Simulation summary

CuAu (101) in contact with Ta2C (0001) by r²SCAN+rVV10 → work of separation W_sep 4.19 J/m2, Wad (capped at 2γ_metal) 2.81 J/m2, wetting angle θ 0 °, metal–substrate distance 2.20 Å
Fd-3m Si(111) on P-1 Bi4O7(010) by r²SCAN+rVV10 → work of separation W_sep 2.30 J/m2, shortest nearest-neighbor distance across the interface 1.63 Å, potential step due to the interface dipole 1.00 eV
TaNi2 (110) on a Pt2Si (112) substrate by r²SCAN+rVV10 → work of separation W_sep 3.87 J/m2, shortest nearest-neighbor distance across the interface 2.42 Å, contact potential difference Φ(TaNi2) − Φ(Pt2Si) -0.534 eV
VP (10-10) on a CdTe (110) substrate by r²SCAN+rVV10 (remark: this method failed a lab check: work of separation) → work of separation W_sep 0.693 J/m2
Cu (111) on a TmN (100) substrate, lattice match 2 by r²SCAN+rVV10 (remark: this method failed a lab check: work of separation) → work of separation W_sep 1.56 J/m2
Bi (0001) on an AgI (111)B substrate by r²SCAN+rVV10 (remark: this method failed a lab check: work of separation) → work of separation W_sep 0.365 J/m2
Fm-3m RbH(100) on Fm-3m SrS(100), fit 2 by r²SCAN+rVV10 → work of separation W_sep 0.410 J/m2, shortest nearest-neighbor distance across the interface 2.71 Å, potential step due to the interface dipole -2.05 eV
BiOCl (001) on a Sr2Ta2O7 (010) substrate by r²SCAN+rVV10 → work of separation W_sep 0.435 J/m2, shortest nearest-neighbor distance across the interface 2.95 Å, potential step due to the interface dipole 0.151 eV